Calculated properties

orthorhombic yttrium hafnate (Y₂Hf₂O₇) in Ama2, no. 40 was studied in hybrid DFT (HSE06), where its formation energy equals -3.7 eV per atom.

ZrAs3 in Pnma was studied in r2SCAN+D4, where its formation energy equals -0.7 eV per atom.

trigonal TbYF₆ (terbium yttrium fluoride) in P321, no. 150 was studied in DFT (r2SCAN), where its formation energy equals -4.5 eV per atom.

cubic intermetallic Ti₂FeCo₃Sn₂ in Pn3̄m, no. 224 was studied in DFT (r2SCAN), where its formation energy equals -0.3 eV per atom.

triclinic Cu1 La2 O6 in P1̄, no. 2 was studied in r2SCAN+U+rVV10, where its formation energy equals -2.2 eV per atom.

triclinic Pa₂U₂Hf₅P₁₀ (protactinium uranium hafnium phosphide) in P1̄, no. 2 was studied in DFT (r2SCAN), where its formation energy equals -1.4 eV per atom.

rhombohedral Th₃Mg₄Sn₂As₈ (thorium magnesium tin arsenide) in R3̄m, no. 166 was studied in r2SCAN+rVV10, where its formation energy equals -0.9 eV per atom.

hexagonal hafnium dichloride (HfCl₂) in P6₃/mmc, no. 194 was studied in r2SCAN+rVV10, where its formation energy equals -1.9 eV per atom.

Within r2SCAN+U+rVV10, tetragonal bismuth ferrite is found to have a formation energy of -1.5 eV per atom.

L12 Zr₃Al was studied in DFT (r2SCAN), where its formation energy equals -0.3 eV per atom.

Within DFT (r2SCAN), cubic intermetallic MgPt₂ in Fd3̄m, no. 227 is found to have a formation energy of -0.6 eV per atom.

Mg2In3As3Te2 in Imm2 was studied in r2SCAN+rVV10, where its formation energy equals -0.6 eV per atom.

In2Hf3S6 in P-31m was studied in DFT (r2SCAN), where its formation energy equals -1.4 eV per atom.

Within DFT (r2SCAN), monoclinic O48 Pd1 Si16 Sn7 in P2, no. 3 is found to have a formation energy of -2.5 eV per atom.

rhombohedral Al1 As3 Ir3 Pt2 Rb1 Zr3 in R3m, no. 160 was studied in DFT (r2SCAN), where its formation energy equals -0.9 eV per atom.

Within r2SCANh, orthorhombic intermetallic CaRuAl₂ in Cmcm, no. 63 is found to have a formation energy of -0.5 eV per atom.